Calculated properties

Ti3Cu4Zn2 [#66] by DFT (r2SCAN) -> volume 13 Å³ per atom
BaAgAl6 [#123] by DFT (r2SCAN) (remark: metallic, and in good metals electrons carry most of the heat) -> electronic thermal conductivity by Wiedemann Franz at 300 K 36 W/(m K), bulk over shear modulus 1.74, longitudinal sound speed 5.35 km/s, transverse sound speed 3.05 km/s, mean sound speed 3.39 km/s, Debye temperature 363 K, minimum lattice thermal conductivity 0.82 W/(m K)
ScZr2Co9 [#166] by DFT (r2SCAN) -> field gradient Vzz (Sc) 3.02 ×10²¹ V/m², field gradient's asymmetry (Sc) 0.00, quadrupole coupling size (Sc) 16.1 MHz, highest NQR line (Sc) 3.45 MHz, field gradient Vzz (Zr) 2.52 ×10²¹ V/m², field gradient's asymmetry (Zr) 0.00
Cs3VF6 [#14] by r²SCAN+U -> energy above hull 0.0 meV/atom, density 4.42 g/cm³
C22H30FeO4 [#2] by r²SCAN+rVV10 -> shear modulus 6.4 GPa, Young's modulus 16.2 GPa, Poisson ratio 0.26, density 1.43 g/cm³, hydrostatic bulk modulus 11.1 GPa, universal anisotropy index 1.3
RbK2Tl3Br6 [C2/m] by r²SCAN+rVV10 -> volume 36 Å³ per atom
ZrV(PO4)2 [#12] by r²SCAN+U -> distance to the next valence band of its spin 0.14 eV
CsPaAs2 [R-3m] by r²SCAN+rVV10 -> band centre from the valence band top (filled shells, As 4s) -9.21 eV, electrons per atom (filled shells, As 4p) 3.7, band centre from the valence band top (filled shells, As 4p) -1.20 eV